Calculated properties

r²SCAN run on cubic titanium(III) nitride (TiN) in Fm3̄m, cubic, suspended 0.83 nm diameter [100]-oriented nanowire, 24 atoms per repeat, as Ti12N12 finished: N(EF) = 0.340 states/(eV atom)
HISS run on regular Zn-O bond near the a-HfO₂/a-InGaZnO₄ interface, 0.4 Å into the amorphous HfO2 from interface 1, total charge 0, reaction: Zn-O + H2 → Zn-H + H-O (remark: one path at one site in one model; the reactants have a lower arrangement; not checked against measurements) finished: EIS − E(site⁰) − E(H₂, gas) = 1.45 eV
PBE0-D3(BJ)/SMD//B3LYP-D4 with no outer waters run on reaction [Cr(H₂O)₆]³⁺ + C₃H₄N₂ ⇌ [Cr(C₃H₄N₂)(H₂O)₅]³⁺ + H₂O in aqueous solution, ligand, in any protonation state: imidazole (remark: the same calculation in ωB97M-V/SMD missed its lab check; the method's mean absolute error on like measurements is 8.8 log units) finished: log K for binding at 25 °C = 7.5
PBEsol at r2SCAN's lattice run on c-elemental silicon, Au_Si-N_Si associate, charge -1, Cs symmetry, local vibrational mode: the 2nd highest of 2 finished: vibrational wavenumber in the harmonic approximation using a cell with 64 sites and a single k point = 628 1/cm
scalar-relativistic ωB97M-V run on isolated neutral Sc–Ba atom pair, lowest electronic state found, head-on collision, by centre-of-mass energy (remark: not checked against measurements) finished: r_min(E = 1 eV) = 2.484 angstrom, r_min(E = 3 eV) = 2.120 angstrom, r_min(E = 10 eV) = 1.797 angstrom, r_min(E = 30 eV) = 1.491 angstrom, r_min(E = 100 eV) = 1.156 angstrom, r_min(E = 300 eV) = 0.876 angstrom
RPBE//rev-vdW-DF2 run on cyclo[CCH2CH2CHCHCH2CHCH] adsorbed on Rh(211) (remark: the same calculation in rev-vdW-DF2 missed its lab check) finished: formation energy ΔEf with respect to gaseous CH₄ and H₂ = 8.87 eV
r2SCAN on r2SCAN+rVV10 geometries run on Ru(0001) with one hcp-bound O atom per four top-layer Ru atoms (2×2 periodicity), Mo atom (in C6H6Mo; bonded to 6 C, and to O and 3 Ru of the surface) of reacted Mo(C6H6)2 (split into C6H6Mo (on O and Ru) and C6H6 (with no bond to the surface)), coverage 0.99 per nm² (remark: other products may be lower) finished: Bader charge on Mo in the ground state = 1.11 e, Bader charge of Mo with the core hole (hole charge included) = 0.71 e, extra electrons in the adsorbate's Bader volumes with the core hole relative to the ground state (overestimate of charge transfer) = 1.22
BEEF-vdW on rescaled rev-vdW-DF2 geometries run on S in place of one Si atom 4.2 Å below the Ru/Si-terminated CsCl-type RuSi(110) surface (remark: the same calculation in rev-vdW-DF2 missed its lab check on pure metals) finished: substitution energy of S for Si (S referenced to gas-phase H₂S minus H₂, Si to solid Si) = 2.24 eV
r2SCAN+rVV10 run on restructured bare (010)-oriented beta-Ga₂O₃ surface after exchanging 0.7 × 10¹⁴ O atoms/cm² for 2 Br apiece, reaction O(surface) + 2 HBr(g) → 2 Br(surface) + H2O(g), 1.37 nm² cell (remark: not checked against measurements; a rebuilt layer, which a real surface needn't reach) finished: average reaction energy from zero to this coverage = -3.38 eV
r²SCAN run on SiC in P63mc, 4H polytype, in tension along [0001], other stresses relaxed (remark: on a k-mesh that may miss the band edges) finished: theoretical band gap at 0% tensile strain = 2.61 eV, theoretical band gap at 1% tensile strain = 2.54 eV, theoretical band gap at 2.5% tensile strain = 2.43 eV, theoretical band gap at 5% tensile strain = 2.26 eV, theoretical band gap at 7.5% tensile strain = 2.11 eV, theoretical band gap at 10% tensile strain = 2.00 eV
scalar-relativistic CCSD(T) run on isolated neutral Ca–Lu atom pair, lowest electronic state found, relative to the separate atoms (remark: not checked against measurements; less sure, as one determinant describes the pair poorly) finished: V(r = 2.2 Å) = 2.716 eV, V(r = 2.4 Å) = 1.564 eV
HSE06 run on α-aluminum(III) oxide, Y_Al-V_Al associate, in the lowest form on its migration path (remark: a rival form or path lies close; not checked against measurements) finished: relaxation volume (charge state -3, electron reservoir at the VBM) = 17.8 Å3, relaxation volume at charge -3, Fermi level at the bottom of the conduction band = -6.9 Å3
r2SCAN+rVV10 run on monolayer MoS₂ with F_S substitutions at a density of 2.9 nm⁻², reaction S(surface) + HF(g) + 1/2 H2(g) → F(surface) + H2S(g), 1.40 nm² cell (remark: not checked against measurements) finished: average reaction energy from zero to this coverage = 1.97 eV, mean energy change of the reaction on going from 1.4 nm⁻² to this coverage = 1.91 eV
HSE06-D3(BJ)//r2SCAN+rVV10 run on Ge(100)-2×1:H, with a single H on every dimer atom, reaction Ge2H6 → GeH3* + GeH3*, 1.28 nm² cell (remark: r2SCAN+rVV10 missed its lab check on barriers) finished: Ea from the adsorbed state = 2.58 eV, ΔE‡ relative to the separated reactants = 2.01 eV
r2SCAN+rVV10 run on Cr(CO)₆ on amorphous SiO₂ with 4.1 OH/nm², coverage 0.69 per nm², intact (remark: one small patch, and a learned potential made the glass; the surface is metastable, as it has a lower form) finished: net Bader charge of the adsorbate = -0.01 e, adsorption-induced vacuum level shift = 0.01 eV
r2SCAN-D4//ωB97X-D3(BJ) run on gas-phase electron-impact dissociative ionization e + SnHBr₃ → SnBr₃⁺ + H + 2e (remark: not checked against measurements) finished: thermochemical threshold Eth(0 K) = 10.99 eV